Mg2CdZnO4 in Cm, neutral Cd-on-Zn antisite (site 2 of 2), 32-atom cell, from the pure elements / MACE-MPA-0 (machine-learned potential) / formation enthalpy 0.77 eV
rhombohedral BiSbSe$_{3}$ in R3m, two-dimensional structure, 1 layer thick / r2SCAN+D4 (remark: doubtful) / electron affinity χ 4.84 eV